DFT results

With RPBE, we obtain for O at a vacancy of Al near Al on Zr's site in Zr<sub>4</sub>Al<sub>3</sub> (No. 191) (single substitution at one Zr site, Wyckoff 2d) (remark: not checked against measurements) a formation energy relative to that of interstitial O next to a vacancy of Zr, vacancy on the 2d Zr site of -0.42 eV.